{"formula": "NH2 adsorbed on Ir(211)", "case": "in-plane cell area 1.09 nm²", "xc": "rev-vdW-DF2", "remark": "at best metastable in rev-vdW-DF2; lies above a mixture of thinner and denser layers in rev-vdW-DF2", "work function at an adsorbate density of 16.4 nm⁻² [eV]": 3.20, "average net Bader charge on each adsorbate at 16.4 nm^-2 [e]": -0.31}
{"formula": "IrSi (iridium monosilicide)", "sg": "#62", "case": "suspended 0.58 nm diameter [010]-oriented nanowire, 6-atom Ir3Si3 repeat unit", "xc": "r²SCAN", "remark": "this method missed its lab check on elements' work functions; magnetic here, unlike the bulk, perhaps spuriously", "Φ [eV]": 4.50}
{"formula": "Au (gold)", "sg": "#225", "case": "suspended 0.47 nm diameter [100]-oriented nanowire, 4 atoms in one repeat length", "xc": "RPBE on rescaled r²SCAN geometries", "remark": "this method missed its lab check on elements' work functions", "Φ [eV]": 5.03}
{"formula": "NO adsorbed on Ru(10-15)", "case": "in-plane cell area 1.35 nm²", "xc": "rev-vdW-DF2", "work function at an adsorbate density of 17.7 nm⁻² [eV]": 5.96, "average net Bader charge on each adsorbate at 17.7 nm^-2 [e]": -0.39}
{"formula": "C(ads) layer on Ni/Si-terminated NiSi(010) (unit cell with b < a < c)", "case": "in-plane cell area 1.16 nm²", "xc": "rev-vdW-DF2", "remark": "the surface itself rearranges", "work function at an adsorbate density of 8.7 nm⁻² [eV]": 4.97, "average net Bader charge on each adsorbate at 8.7 nm^-2 [e]": -1.84, "work function at an adsorbate density of 10.4 nm⁻² [eV]": 5.08, "average net Bader charge on each adsorbate at 10.4 nm^-2 [e]": -1.84, "work function at an adsorbate density of 11.3 nm⁻² [eV]": 5.06, "average net Bader charge on each adsorbate at 11.3 nm^-2 [e]": -1.77}
{"formula": "pseudomorphic Ta on Al(100)", "case": "1 monolayer", "xc": "r²SCAN+rVV10", "surface work function [eV]": 5.41, "shortest distance between the first layer and substrate Al atoms [Å]": 2.79, "magnitude of the Hirshfeld spin moment per top-layer atom [Bohr magnetons]": 0.00, "top-layer d-band center, εd − EF [eV]": 0.80}
{"formula": "NbAs (niobium monoarsenide)", "sg": "#109", "case": "free-standing (100) slab, 0.69 nm thick,, 4-atomic-layer slab, ordered H adsorption on the top side at a coverage of 2.4 × 10¹⁴ atoms/cm²", "xc": "PBEsol on rescaled r²SCAN geometries", "remark": "this method missed its lab check on elements' work functions", "(Φ_top + Φ_bottom)/2 [eV]": 4.52}
{"formula": "initially bare Rh(111), after adsorbing 8.0 H per nm²", "case": "0.75 nm² cell", "xc": "rev-vdW-DF2//r²SCAN+rVV10", "remark": "its electronic state is in doubt; r2SCAN+rVV10 missed its lab check on level shifts; r2SCAN+rVV10's magnetism here may be an artefact", "surface work function [eV]": 5.47, "work function change relative to the unmodified surface [eV]": 0.02}